Computed values

| Formula | Space group | System | measured | Functional | Remark | Conduction-band effective mass [m₀] |
|---|---|---|---|---|---|---|
| NaFeSb2O6 | R3 | - | - | DFT (PBEsol) | not the ground state; doubtful: it relaxed to a cell whose proportions differ from the given one's by over 8% | 1.40 |
| N-Nb2O5 | C2/m | - | Nb2O5 (phase not stated): electron mass = 3 m_e (density-of-states) | DFT (PBEsol) | - | 0.64 |
| CsLi₂I₃ | No. 115 | - | - | HSE06 hybrid DFT | - | 0.32 |
| TiVO4 | C2/m | - | - | r2SCAN meta-GGA | doubtful | 3.98 |
| HgAl4As4S | R3m | - | - | r2SCAN meta-GGA | - | 0.16 |
| MgCd3Se2Te2 | Cmm2 | - | - | r2SCAN meta-GGA | - | 0.13 |
| Cs₂InBiI₆ | No. 146 | under +2.25% shear between [1-100] and [0001] | - | mTASK | doubtful: the cells may differ in a second way, such as a distortion that only some of them made, so their differences needn't come from the stated change | 0.14 |
| SrMg₅Bi₄ | No. 164 | - | - | r2SCAN meta-GGA | - | 0.27 |
| BaPbSn2O6 | Amm2 | +1% biaxial strain in the (001) plane | - | DFT (PBEsol) | - | 0.37 |
| BaPbZn₂O₂S₂ | No. 156 | - | - | r2SCAN+rVV10 | - | 0.29 |
| LuBiC₃N₆ | No. 146 | (0001)-plane biaxial strain: -2% | - | DFT (PBEsol) | - | 1.13 |
| RbMg₃CdP₃ | No. 25 | - | - | r2SCAN meta-GGA | - | 0.39 |
| Zn₄S₂SeTe | No. 6 | ε_biax = -2.4% in the (001) plane, all other strains zero | - | DFT (PBEsol) | - | 0.16 |
| Sr5Bi2OTe | P4/mmm | at 3 GPa | - | r2SCAN meta-GGA | - | 0.23 |
| LuIn₂Ga₂N₅ | No. 71 | - | - | DFT (PBEsol) | - | 0.11 |
| Mg₃ZnAl₂P₂N₈ | No. 1 | - | - | r2SCAN meta-GGA | - | 0.37 |
| MgSn₂O₃ | No. 12 | (001)-plane biaxial strain: -1% | - | HSE06+D3 | - | 0.67 |
| RbZnCrF₆ | No. 149 | - | - | rMGGAC | doubtful | 9.06 |
| SnF₄ | No. 15 | at 2 GPa | - | mBJ | - | 0.71 |
| C₂H₉N₄Te₄P | No. 9 | - | - | rVV10 | - | 0.99 |
| Mg₄CdS₃Se₂ | No. 160 | - | - | r2SCAN meta-GGA | - | 0.35 |
| B₆NP₅ | No. 25 | ε_biax = +3% in the (001) plane, all other strains zero | - | r2SCAN meta-GGA | - | 0.37 |
| TiSSe | I212121 | +1% uniaxial strain along [010] | - | DFT (PBEsol) | - | 1.35 |
| H2Ca2O3 | P-3m1 | +0.8% uniaxial strain along [11-20] | - | HSE06 hybrid DFT | - | 0.50 |